DFT results

compound & space group & case & theory & remark & result \\
\hline
GeS$_2$ & P3$_1$21, No. 152 & - & optB88-vdW & - & theoretical direct band gap 1.739 eV \\
Ca$_2$Co$_4$B$_4$ON & Cmmm, No. 65 & -2.4% uniaxial strain along [100] & PBEsol+DMFT & - & max. long-lived d moment (PM state) 0.184 Bohr magnetons; maximum short-time (τ = 0) d-shell moment 1.407 Bohr magnetons; m*/m$_{band}$ 1.440 \\
TiRhAu & C2/c & - & HISS & without LO-TO splitting & highest Γ-point phonon frequency 253 cm^-1 \\
In$_2$Ga$_5$Sb$_4$As$_3$ & Cm, No. 8 & - & HSEsol & - & CBM effective mass 0.04 m₀ \\
Mo3TiC2Ge2 & P3m1 & - & DFT-r2SCAN & doubtful & N(E) within ~0.2 eV of E$_F$ 0.420 states/eV per atom \\
Au2GaAlO4 & Pmma & - & DFT-PBEsol & - & theoretical direct band gap 0.344 eV \\
Cu10SnGe & C2/m & at 6 GPa & DFT-PBEsol & - & lowest optical phonon frequency at Γ (imaginary shown as negative) 76.18 cm^-1 \\
Ni$_2$In & Fd$\bar{3}$m, No. 227 & - & BEEF-vdW & - & ν$_H$ 0.396; longitudinal wave speed c$_L$ in a polycrystal 4.231 km s⁻¹; transverse acoustic velocity v$_T$ in polycrystalline form 1.754 km s⁻¹; elastic-constant Debye temperature T$_D$ 243.0 K \\